Calculated properties

Calculations on an O atom (of a hydroxyl; neighbours In at 2.13 Å (which has 5 O), In at 2.14 Å (6 O); H at 0.965 Å; 0.96 Å from the defect) at interstitial H (charge +1; as a hydroxyl; nearest metals In at 2.6 Å, In at 2.7 Å, Zn at 3.0 Å, Zn at 3.6 Å and Zn at 3.8 Å) in reduced-density amorphous InGaZnO4 (ρ = 4.75 g cm⁻³) (broadened by 1 eV, energy scale aligned to the experimental peak of ZnO) with r2SCAN with a full core hole (remark: such values missed their lab check; a learned potential made the glass) yield an onset of the O K-edge absorption (where the cross-section reaches 0.25 Mb) of 533.14 eV, a centroid of the O K-edge absorption (over 528 to 548 eV) of 539.08 eV, a peak energy of the O K-edge absorption (1st of 3 peaks) of 534.8 eV, a peak energy of the O K-edge absorption (2nd of 3 peaks) of 538.4 eV and a peak energy of the O K-edge absorption (3rd of 3 peaks) of 541.9 eV.
With LAK on r2SCAN geometries, we obtain for an O atom (bonded to 2 Ga and 1 Zn; 3.86 Å from the defect) at interstitial H (charge -1; as H on metal; nearest metals Zn at 1.6 Å, Zn at 1.7 Å, Ga at 2.7 Å, Zn at 3.0 Å and Ga at 3.5 Å) in amorphous Ga-Zn-O with Ga:Zn = 1:2 (remark: such values missed their lab check; a learned potential made the glass; usually not the lowest form at this charge; includes a lasting rearrangement of the glass) a quadrupole coupling C_Q of ¹⁷O of 4.06 MHz.
With transition-state theory with Eckart tunneling on PBE0-D3(BJ)//ωB97X-D3(BJ), we obtain for the gas-phase insertion MoHCp(CO)3 + SiF2 → Mo(SiHF2)Cp(CO)3 (remark: the same calculation in ωB97M-V missed its lab check on rates; part of the path wasn't followed, so the barrier may be higher; may be far slower at low pressure) a log10 of the rate constant in cm³ molecule⁻¹ s⁻¹ (100 °C, high-pressure limit) of -26.3, a log10 of the rate constant in cm³ molecule⁻¹ s⁻¹ (200 °C, high-pressure limit) of -23.8, a log10 of the rate constant in cm³ molecule⁻¹ s⁻¹ (300 °C, high-pressure limit) of -22.2 and a log10 of the rate constant in cm³ molecule⁻¹ s⁻¹ (400 °C, high-pressure limit) of -21.0.
Calculations on the (P_N–F_i) defect complex in wurtzite GaN (total magnetic moment 0 μB for q = +1 and 1 μB for q = 0) with HISS (remark: one charge is never the lowest (negative U); such values missed their lab check) yield a vertical photoionization energy (electron release from charge 0) of 3.76 eV and a vertical emission energy if radiative (hole capture at charge 0) of 0.29 eV.
Calculations on the oxygen vacancy near the interface between amorphous Al2O3 and SnO(001) (7.6 Å deep in SnO, measured from interface 2, 4-fold coordinated by Sn) with HISS (remark: one site in one model; one charge is only metastable; the same calculation in HSE06 missed its lab check) yield a transition level above valence band of SnO (+1/0) of -0.05 eV.
With TASK, we obtain for V_O near the Al2O3/GaAs(001) interface (As-terminated GaAs) (in amorphous Al2O3, 4.7 Å from interface 1, where the upper (001) face of GaAs, terminated by As, meets Al2O3, with 2 bonds to Al) (remark: one site in one model; shallow levels aren't counted) a stable charge across the gap of GaAs of 0.00 e.
With LAK ΔSCF on r2SCAN geometries, we obtain for a metal with a share of the trapped electrons at interstitial H (charge -1; with two electrons trapped on metals) in amorphous In-Ga-Zn oxide (In:Ga:Zn = 1:3:6) (remark: not checked against measurements; a learned potential made the glass; without the cell's charged background, about 0.2 eV higher per unit of positive charge; some sites may ionize in a larger cell; most sites include a lasting rearrangement of the glass; most sites are probably less stable than at charge +1) a core-level Zn 2p binding-energy shift (relative to its element's mean in the defect-free film, lowest of 29 sites where that is Zn) of -1.17 eV and a core-level Zn 2p binding-energy shift (relative to its element's mean in the defect-free film, highest of 29 sites where that is Zn) of 0.41 eV.
With r2SCAN+rVV10, we obtain for the reaction Si2H6(g) → SiH3* + SiH3* (dissociative adsorption; SiH3 goes to the N atom and SiH3 to the Al atom) at two bonded surface atoms (bare Al and bare N) on bare AlN (11-20) surface (1.07 nm² surface cell) a Si-N distance at the transition state (a bond that the reaction forms) of 1.74 Å, a Si-Al distance at the transition state (a bond that the reaction forms) of 2.51 Å, a Si-Si distance at the transition state (a bond that the reaction breaks) of 2.84 Å and a lower bound on the transition state's imaginary frequency of 334 cm-1.
Calculations on the reaction In(CH3)3(g) → In(CH3)2* + CH3* (dissociative adsorption; In(CH3)2 goes to the P atom and CH3 to the In atom) at two bonded surface atoms (bare In and bare P) on clean InP(110) (1.47 nm² cell) with HSE06-D3(BJ)//r2SCAN+rVV10 (remark: its k-points omit Γ, so the gap may be too wide; other bonds change too) yield a computed gap of the thin slab with its surface states (at the transition state) of 2.46 eV.
With PBE0-D3(BJ)/SMD//B3LYP-D4, we obtain for the Si-Si bond of Si(OH)F-Si on an edge of an H-terminated ten-atom silicon cluster (a (100) surface model), oxidized by H2O2 in the presence of HF in water (3 extra waters included explicitly, relative to the preassociated etchant at 1 M, multistep oxidation path) (remark: this method missed its lab check; the change with temperature is unreliable) a log10 of the Eyring rate per bond in s⁻¹ (80 °C, 1 mol/L of preassociated etchant) of 3.1.
With TASK on r2SCAN geometries, we obtain for Si-doped GaAlAs2 (P-4m2, 3.12% of As sites substituted, 6.8×10²⁰ cm⁻³) (long-range-ordered alloy, regularly spaced neutral dopants, constrained to the pristine r2SCAN cell, no SO coupling) (remark: the same calculation in HSE06 missed its lab check) a computed change in the band gap (undoped host with as many holes in jellium) of 0.015 eV, an optical effective mass (undoped host with as many holes in jellium) of 0.481 m_e and a unscreened plasma energy (undoped host with as many holes in jellium) of 1.40 eV.
Calculations on the Se_O defect in monoclinic ZrO2 (charge +1, spin 1/2, on the O site with 3 Zr at a mean 2.09 Å, about C1 symmetry, nucleus: Zr with 6 O at 2.05 to 2.28 Å and 1 Se at 2.54 Å, 2.54 Å from the atom with the most spin) with PBEsol on HSE06 geometries (remark: this charge is never the stable one; the isotropic part is numerically unsure by about 3 MHz; the isotropic part lacks core polarization) yield an isotropic ⁹¹Zr hyperfine coupling a of -14.3 MHz.
With RPBE//rev-vdW-DF2, we obtain for the dissociation of adsorbed CH3CH2OH into adsorbed CH3CHOH and H on I-precovered Mo(110) (5.3 I atoms per nm²) (1.12 nm² surface supercell) (remark: the barrier may be too high, as the path starts above the reactants' lowest state) an energy of the transition state relative to the gas-phase reactant of 1.57 eV and an energy of the transition state less that on the clean surface, both relative to the gas of 0.92 eV.
Calculations on the gas-phase abstraction Nb((CH3)3CN)(N(CH3)2)3 + OH → Nb((CH3)3CN)(CH3NCH2)(N(CH3)2)2 + H2O with collision theory for hard spheres 5 Å across (remark: not checked against measurements; no saddle was found, and the real rate may be far lower) yield a log10 of an upper bound on the rate constant in cm³ molecule⁻¹ s⁻¹ (100 °C, high-pressure limit) of -9.3, a log10 of an upper bound on the rate constant in cm³ molecule⁻¹ s⁻¹ (200 °C, high-pressure limit) of -9.2, a log10 of an upper bound on the rate constant in cm³ molecule⁻¹ s⁻¹ (300 °C, high-pressure limit) of -9.2 and a log10 of an upper bound on the rate constant in cm³ molecule⁻¹ s⁻¹ (400 °C, high-pressure limit) of -9.1.
Calculations on palladium replacing one host atom in the outermost plane of the tantalum (110) surface with rev-vdW-DF2 (remark: this method missed its lab check on pure metals) yield a substitution energy (Pd taken from solid Pd, Ta returned to solid Ta) of -1.14 eV and a segregation energy (from the like site 4.6 Å deep, negative if this site is favored) of -0.32 eV.
Calculations on the band of the O-H stretch of hydrogen-bonded OH bonded to Si (the lower in wavenumber of 2 such; one mode per cell) at the reacting site after the step Hf-O-H* + AlMe3 → Hf-O-AlMe2* + CH4 (earlier: HfCl4 binds at O-H and loses Cl as HCl, then H2O replaces the grafted group's Cl with OH, releasing HCl (three times)) on α-cristobalite SiO2(101) surface with 4.9 single silanol groups per nm² (1.6 nm² supercell) with rev-vdW-DF2 (remark: not checked against measurements; the product may have lower forms) yield an infrared intensity (per cell, field normal to the surface) of 380 km/mol.
Calculations on an O vacancy near the SiO2 interface on the polar faces of 4H-SiC (model 3) (0.8 Å from interface 1 on the amorphous SiO2 side, Si-face (0001) 4H-SiC/SiO2 interface, bonded to 2 Si atoms) with TASK (remark: one site in one model; the carrier is trapped on other atoms nearby; the same calculation in HSE06 missed its lab check) yield an effective correlation energy U (charge 0) of 4.65 eV.
Calculations on HF2⁻-induced splitting of SiF3-OSi(OH)3 (SiO2 model cluster) at its Si–O bond under aqueous conditions (microsolvated by 2 extra waters, 1 mol/L etchant, associative route) with ωB97M-V/SMD//B3LYP-D4 (remark: this method missed its lab check) yield a Gibbs energy barrier at 25 °C (largest rise from the reactants or any minimum reached first) of 25.7 kJ/mol and a log10 of the Eyring rate per bond in s⁻¹ (25 °C, 1 mol/L of etchant) of 8.3.
Calculations on the S recoil in WS2 (2H polytype, 3-fold W-coordinated, 150-atom supercell at 0 K, r2SCAN+rVV10 lattice constants, recoil along [-0.18 -0.82 1 0.12], 50° from the nearest bond direction, impact parameter 0.8 Å to the W atom 3.9 Å ahead, single trajectory at a 11.9 eV recoil) with r2SCAN molecular dynamics (remark: an atom ends near the limit at which its site counts as vacant) yield a number of vacant S sites left of 1 and a number of vacant W sites left of 0.00.
With DFT-r2SCAN, we obtain for Pca2₁ ZrO2 with 6.25% Ce on the cation sites (epitaxially strained to the (001) plane of the polar phase at +3% biaxial strain, in its own lowest-energy orientation, single Zr30Ce2O64 SQS) (remark: not checked against measurements) a shortest edge of the pseudocubic cell of 5.013 Å, a middle edge of the pseudocubic cell of 5.251 Å and a longest edge of the pseudocubic cell of 5.464 Å.
With DD-PBE0 on HSE06 geometries, we obtain for the Nb_Al defect in α-Al2O3 (space group #167) (charge +1, spin 1/2, about C1 symmetry, nucleus: Al with 6 O at 1.84 to 1.99 Å, 3.54 Å from the atom with the most spin) a quadrupole coupling eQVzz/h of ²⁷Al of -3.39 MHz and a net spin on the atom (in its Voronoi cell) of 0.005 electrons.
With binary-encounter-Bethe (BEB) theory on G0W0 levels//ωB97X-D3(BJ), we obtain for gaseous GaCl(OH2) (name: aquachlorogallium) (remark: not checked against measurements) an electron-impact ionization rate coefficient (Maxwellian electrons, kT = 2 eV) of 3.7e-16 m³/s, an electron-impact ionization rate coefficient (Maxwellian electrons, kT = 3 eV) of 2.7e-15 m³/s, an electron-impact ionization rate coefficient (Maxwellian electrons, kT = 5 eV) of 1.6e-14 m³/s and an electron-impact ionization rate coefficient (Maxwellian electrons, kT = 10 eV) of 7.4e-14 m³/s.
With LAK ΔSCF on r2SCAN geometries, we obtain for a Ga atom (with a share of the trapped electrons; neighbours O at 1.89, 1.90 and 1.93 Å; nearest metal Ga at 2.56 Å; 1.77 Å from the defect) at an O vacancy (charge 0; the missing O was bonded to 3 Ga; nearest metals Ga at 1.5 Å, Ga at 1.8 Å, Ga at 2.4 Å, Ga at 2.9 Å and In at 3.6 Å) in amorphous In-Ga-O with In:Ga = 1:5 (remark: not checked against measurements; a learned potential made the glass) a core-level Ga 2p binding-energy shift (relative to its element's mean in the defect-free film) of -0.69 eV.
With LAK on r2SCAN geometries, we obtain for an O atom (bonded to 1 In, 2 Ga and 1 Zn at 1.88 to 2.32 Å) in amorphous mixed oxide of indium, gallium and zinc in the atomic proportions 1:2:1 (non-defective cell, melt-quench realization 7) (remark: such values missed their lab check; a learned potential made the glass) a quadrupole coupling C_Q of ¹⁷O of 3.08 MHz.